Computed values

compound, space group, case, method, average nearest-neighbor distance ⟨d_NN⟩ [Å], d_min(Sb–first shell) [Å], largest Sb–ligand distance in the first coordination shell [Å]
Li2TaSbO6, #146, "+1% biaxial strain in the (0001) plane, other dimensions held", DFT-LDA, 1.963, 1.964, 2.004